Calculated properties

formula	case	theory	remark	result
H-terminated Si(111) with one H per top-layer Si atom	etch step (*Si)SiH2(OH) → *Si(OH) + SiH2(g) (SiH2 leaving), 1.15 nm² surface cell	rev-vdW-DF2//r²SCAN+rVV10	r2SCAN+rVV10 missed its lab check on barriers; the products lie above the transition state; the saddle covers only part of the step	activation energy E_a 1.80 eV
amorphous SiO2 surface bearing 4.1 OH groups per nm²	reaction O-H* + Ta(NMe2)5 → O-Ta(NMe2)4* + HNMe2 (Ta(NMe2)5 = pentakis(dimethylamido)tantalum), 1.45 nm² supercell	optB88-vdW//r²SCAN+rVV10	r2SCAN+rVV10 missed its lab check on barriers; a lower path may exist; one patch of a glass that a learned potential made; the slab has a lower form	E_a from the adsorbed state 0.03 eV; energy of the transition state with respect to the separated reactants -1.46 eV
H-covered Si(001)-2×1	reaction GeH3SiH3(g) + H* → GeH3* + SiH4(g) (exchange with a surface group; the molecule's Ge atom gives one of its own H atoms to the leaving group, and takes the surface's) at a surface Ge atom next to Ge, 2.36 nm² cell	r²SCAN+rVV10	not checked against measurements	E_a (from the adsorbed state) 1.56 eV; barrier height measured from the separated reactants 1.21 eV; reverse barrier height measured from the adsorbed product state 1.78 eV; effective barrier with desorption included (largest climb from any state to a later one along the reaction path) 1.56 eV
β-Si3N4(0001) with 6.0 × 10¹⁴ cm⁻² OH and 6.0 × 10¹⁴ cm⁻² NH	reaction O-H* + RuCpEt(CO)2 → O-Ru(C5H5)(CO)2* + C2H6 (RuCpEt(CO)2 = dicarbonyl(cyclopentadienyl)(ethyl)ruthenium), 1.50 nm² supercell	ωB97M-V//r²SCAN+rVV10	r2SCAN+rVV10 missed its lab check on barriers; the slab has a lower form	E_a from the adsorbed state 1.38 eV; energy of the transition state with respect to the separated reactants 0.62 eV
amorphous Al2O3 surface bearing 7.2 OH groups per nm²	reaction MoCl5 → MoCl4* + Cl* at a full inhibitor layer of aniline (bound by aniline + OH* → C6H6N* + H2O; 4.5 per nm²), 1.11 nm² supercell	HSE06-D3(BJ)//r²SCAN+rVV10	not checked against measurements; a structure isn't fully relaxed; from a constrained structure, not a true saddle; its electronic state is in doubt; one patch of a glass that a learned potential made; the slab has a lower form	E_a from the adsorbed state 3.21 eV